Computed values

Interstitial O (O_i) diffusion in Nb2N [P-31m] (direction of minimum diffusion coefficient: [001]) was studied in PBEsol + harmonic transition-state theory on rescaled r²SCAN geometries and vibrations (remark: not checked against measurements), where its common logarithm of the diffusion constant in m² s⁻¹ at 100 °C equals -44.1, its common logarithm of the diffusion constant in m² s⁻¹ at 400 °C equals -27.1, its common logarithm of the diffusion constant in m² s⁻¹ at 800 °C equals -19.2, its diffusion activation energy Q (from the slope of the Arrhenius plot at 400 °C) equals 2.82 eV and its log10 of the diffusion pre-exponential factor D0 (m²/s) at 400 °C equals -5.9. Interstitial N (N_i) diffusion in AlNi3 [Pm-3m] was studied in RPBE + harmonic transition-state theory on rescaled r²SCAN geometries and vibrations (remark: not checked against measurements; run without spin, though r2SCAN would give the crystal moments), where its common logarithm of the diffusion constant in m² s⁻¹ at 100 °C equals -33.1, its common logarithm of the diffusion constant in m² s⁻¹ at 400 °C equals -20.6, its common logarithm of the diffusion constant in m² s⁻¹ at 800 °C equals -14.8, its diffusion activation energy Q (from the slope of the Arrhenius plot at 400 °C) equals 2.07 eV and its log10 of the diffusion pre-exponential factor D0 (m²/s) at 400 °C equals -5.1. B migration by the interstitial mechanism in ZrSi2 [Cmcm] (at rest B takes a site of Si and pushes that atom out, in the slowest direction, along [010]) was studied in r²SCAN+rVV10 + harmonic transition-state theory on rescaled r²SCAN geometries and vibrations (remark: not checked against measurements; one saddle of the network is mostly a move of host atoms, with an assumed prefactor; an unconverged hop may be higher; most of the impurity would be trapped at vacancies, so a measured diffusivity would be lower), where its common logarithm of the diffusion constant in m² s⁻¹ at 100 °C equals -23.2, its common logarithm of the diffusion constant in m² s⁻¹ at 400 °C equals -15.6, its common logarithm of the diffusion constant in m² s⁻¹ at 800 °C equals -12.1, its diffusion activation energy Q (from the slope of the Arrhenius plot at 400 °C) equals 1.26 eV and its log10 of the diffusion pre-exponential factor D0 (m²/s) at 400 °C equals -6.2. Within r²SCAN + harmonic transition-state theory, N migration by the interstitial mechanism in Ag [Fm-3m] (remark: this method missed its lab check on diffusivities) is found to have a common logarithm of the diffusion constant in m² s⁻¹ at 100 °C of -14.9, a common logarithm of the diffusion constant in m² s⁻¹ at 400 °C of -11.1, a common logarithm of the diffusion constant in m² s⁻¹ at 800 °C of -9.3, a diffusion activation energy Q (from the slope of the Arrhenius plot at 400 °C) of 0.64 eV and a log10 of the diffusion pre-exponential factor D0 (m²/s) at 400 °C of -6.3. Interstitial Cl (Cl_i) diffusion in ZrB2 [P6/mmm] (along the [001] axis of maximum diffusivity) was studied in PBEsol + harmonic transition-state theory on rescaled r²SCAN geometries and vibrations (remark: not checked against measurements; most of the impurity would be trapped at vacancies, so a measured diffusivity would be lower), where its common logarithm of the diffusion constant in m² s⁻¹ at 100 °C equals -19.7, its common logarithm of the diffusion constant in m² s⁻¹ at 400 °C equals -13.7, its common logarithm of the diffusion constant in m² s⁻¹ at 800 °C equals -10.9, its diffusion activation energy Q (from the slope of the Arrhenius plot at 400 °C) equals 1.00 eV and its log10 of the diffusion pre-exponential factor D0 (m²/s) at 400 °C equals -6.2. Within RPBE + harmonic transition-state theory on rescaled r²SCAN geometries and vibrations, Br migration by the interstitial mechanism in WC [P-6m2] (at rest Br takes a site of C and pushes that atom out, in the fastest direction, within the (001) plane) (remark: not checked against measurements; the small cell strains the interstitial, raising its energy; the small cell strains the saddle, raising its energy; one saddle of the network is mostly a move of host atoms, with an assumed prefactor; a lower path may have been missed; most of the impurity would be trapped at vacancies, so a measured diffusivity would be lower) is found to have a common logarithm of the diffusion constant in m² s⁻¹ at 100 °C of -87.1, a common logarithm of the diffusion constant in m² s⁻¹ at 400 °C of -51.4, a common logarithm of the diffusion constant in m² s⁻¹ at 800 °C of -34.9, a diffusion activation energy Q (from the slope of the Arrhenius plot at 400 °C) of 5.93 eV and a log10 of the diffusion pre-exponential factor D0 (m²/s) at 400 °C of -7.0. Interstitial I (I_i) diffusion in TaN [P-6m2] (I sitting on an N site, N displaced, lowest-diffusivity direction, parallel to [001]) was studied in r²SCAN+rVV10 + harmonic transition-state theory on rescaled r²SCAN geometries and vibrations (remark: not checked against measurements; the small cell strains the interstitial, raising its energy; the small cell strains the saddle, raising its energy; one saddle of the network is mostly a move of host atoms, with an assumed prefactor; a lower path may have been missed; most of the impurity would be trapped at vacancies, so a measured diffusivity would be lower), where its common logarithm of the diffusion constant in m² s⁻¹ at 100 °C equals -104.9, its common logarithm of the diffusion constant in m² s⁻¹ at 400 °C equals -61.3, its common logarithm of the diffusion constant in m² s⁻¹ at 800 °C equals -41.1, its diffusion activation energy Q (from the slope of the Arrhenius plot at 400 °C) equals 7.25 eV and its log10 of the diffusion pre-exponential factor D0 (m²/s) at 400 °C equals -7.1. Within r²SCAN+rVV10 + harmonic transition-state theory on rescaled r²SCAN geometries and vibrations, interstitial S (S_i) diffusion in TiSi2 [Fddd] (resting state: S_Si + kicked-out Si, ∥ [001] (fastest direction), cell setting a ≤ b ≤ c) (remark: not checked against measurements; the lowest interstitial has a host atom off its site, which may take a high barrier to reach; most of the impurity would be trapped at vacancies, so a measured diffusivity would be lower) is found to have a common logarithm of the diffusion constant in m² s⁻¹ at 800 °C of -12.7 and a log10 of the diffusion pre-exponential factor D0 (m²/s) at 400 °C of -6.9. Within r²SCAN + harmonic transition-state theory, an extra C atom in amorphous Ta2N (mean over cells, no tunneling) (remark: not checked against measurements; a most stable site has a host atom moved to another place, and a lower one may have been missed; an unconverged hop may be higher; for H in metallic glasses such barriers are mostly above the measured ones; a learned potential made the glass; may be off by several orders of magnitude) is found to have a decadic logarithm of the 25 °C diffusion constant in m²/s of -52.8, a decadic logarithm of the 100 °C diffusion constant in m²/s of -43.5 and a decadic logarithm of the 400 °C diffusion constant in m²/s of -27.0. one argon atom introduced into the amorphous Ta4N5 structure (without quantum tunnelling, averaged across cells) was studied in PBEsol + harmonic transition-state theory on rescaled r²SCAN geometries and vibrations (remark: not checked against measurements; a cell of the glass isn't fully settled; the settled glass's own saddles weren't calculated, which makes the barrier unsure; a most stable site has a host atom moved to another place, and a lower one may have been missed; mostly host atoms move at a saddle, so the prefactor is poor; leaves out a cell with no converged saddle; for H in metallic glasses such barriers are mostly above the measured ones; a learned potential made the glass; may be off by several orders of magnitude), where its decadic logarithm of the 25 °C diffusion constant in m²/s equals -91.8, its decadic logarithm of the 100 °C diffusion constant in m²/s equals -74.8 and its decadic logarithm of the 400 °C diffusion constant in m²/s equals -44.8. Within r²SCAN + harmonic transition-state theory, one chlorine atom introduced into the amorphous W2C structure (without quantum tunnelling, averaged across cells) (remark: not checked against measurements; the glass itself settled at a saddle, which makes this unsure; a most stable site has a host atom moved to another place, and a lower one may have been missed; mostly host atoms move at a saddle, so the prefactor is poor; a site's energy may be too low, if the glass itself settled; for H in metallic glasses such barriers are mostly above the measured ones; a learned potential made the glass; may be off by several orders of magnitude) is found to have a decadic logarithm of the 25 °C diffusion constant in m²/s of -72.8, a decadic logarithm of the 100 °C diffusion constant in m²/s of -59.5 and a decadic logarithm of the 400 °C diffusion constant in m²/s of -36.1. Within PBEsol + harmonic transition-state theory on rescaled r²SCAN geometries and vibrations, interstitial H (H_i) diffusion in Ti5Si3 [P63/mcm] (direction of most rapid transport [001], excluding tunnelling effects) (remark: not checked against measurements) is found to have a common logarithm of the diffusion constant in m² s⁻¹ at 100 °C of -12.4, a common logarithm of the diffusion constant in m² s⁻¹ at 400 °C of -9.6, a common logarithm of the diffusion constant in m² s⁻¹ at 800 °C of -8.4, a diffusion activation energy Q (from the slope of the Arrhenius plot at 400 °C) of 0.44 eV and a log10 of the diffusion pre-exponential factor D0 (m²/s) at 400 °C of -6.3. Interstitial Ar (Ar_i) diffusion in Ti [P63/mmc] (in the (001) plane, along the fastest axis) was studied in r²SCAN + harmonic transition-state theory (remark: not checked against measurements; most of the impurity would be trapped at vacancies, so a measured diffusivity would be lower), where its common logarithm of the diffusion constant in m² s⁻¹ at 100 °C equals -18.2, its common logarithm of the diffusion constant in m² s⁻¹ at 400 °C equals -12.6, its common logarithm of the diffusion constant in m² s⁻¹ at 800 °C equals -10.0, its diffusion activation energy Q (from the slope of the Arrhenius plot at 400 °C) equals 0.94 eV and its log10 of the diffusion pre-exponential factor D0 (m²/s) at 400 °C equals -5.6. one nitrogen atom introduced into the amorphous Mo2C structure (without quantum tunnelling, averaged across cells) was studied in PBEsol + harmonic transition-state theory on rescaled r²SCAN geometries and vibrations (remark: not checked against measurements; a saddle's energy may be too low, if the glass itself settled; a most stable site has a host atom moved to another place, and a lower one may have been missed; a cell of the glass isn't fully settled; the settled glass's own saddles weren't calculated, which makes the barrier unsure; mostly host atoms move at a saddle, so the prefactor is poor; for H in metallic glasses such barriers are mostly above the measured ones; a learned potential made the glass; may be off by several orders of magnitude), where its decadic logarithm of the 25 °C diffusion constant in m²/s equals -49.8, its decadic logarithm of the 100 °C diffusion constant in m²/s equals -41.1 and its decadic logarithm of the 400 °C diffusion constant in m²/s equals -25.7. Within PBEsol + harmonic transition-state theory on rescaled r²SCAN geometries and vibrations, interstitial B (B_i) diffusion in RuO2 [P42/mnm] (along the slowest direction, in the (001) plane) (remark: not checked against measurements; run without spin, though r2SCAN would give the crystal moments) is found to have a common logarithm of the diffusion constant in m² s⁻¹ at 100 °C of -37.0, a common logarithm of the diffusion constant in m² s⁻¹ at 400 °C of -23.2, a common logarithm of the diffusion constant in m² s⁻¹ at 800 °C of -16.8, a diffusion activation energy Q (from the slope of the Arrhenius plot at 400 °C) of 2.30 eV and a log10 of the diffusion pre-exponential factor D0 (m²/s) at 400 °C of -6.0. Interstitial N (N_i) diffusion in MoP [P-6m2] (direction of minimum diffusion coefficient: [001]) was studied in RPBE + harmonic transition-state theory on rescaled r²SCAN geometries and vibrations (remark: not checked against measurements; most of the impurity would be trapped at vacancies, so a measured diffusivity would be lower), where its common logarithm of the diffusion constant in m² s⁻¹ at 100 °C equals -36.2, its common logarithm of the diffusion constant in m² s⁻¹ at 400 °C equals -22.6, its common logarithm of the diffusion constant in m² s⁻¹ at 800 °C equals -16.3, its diffusion activation energy Q (from the slope of the Arrhenius plot at 400 °C) equals 2.26 eV and its log10 of the diffusion pre-exponential factor D0 (m²/s) at 400 °C equals -5.7.